Simulation summary

Calculations on monoclinic SrSnO3 (C2/c) with r2SCAN meta-GGA yield a hole mass (at 2° from [101]) of 4.7 m_e, a hole mass (along b) of 9.2 m_e and a hole mass (at 22° from c) of 21 m_e.
Calculations on Sr6Sc2Al4O15 (C2) with r2SCAN shifted to the HSE06 gap yield a refractive index at long wavelengths of 1.79, an electronic permittivity of 3.22, a refractive index at 589 nm of 1.82, a birefringence at long wavelengths of 0.018, a birefringence at 589 nm of 0.018 and a Abbe number of 47.
With r2SCAN meta-GGA, we obtain for orthorhombic Fe6GaAl5 (Cmmm) (remark: metallic, and in good metals electrons carry most of the heat) a bulk over shear modulus of 1.73, a longitudinal sound speed of 6.52 km/s, a transverse sound speed of 3.72 km/s, a mean sound speed of 4.14 km/s, a Debye temperature of 527 K and a minimum lattice thermal conductivity of 1.4 W/(m K).
Calculations on monoclinic Y3Se4 (C2/m) with r2SCAN+rVV10 yield a width of hyperbolic range of 0.24 eV and a mean interband ε2 from 800 to 2500 nm of 7.5.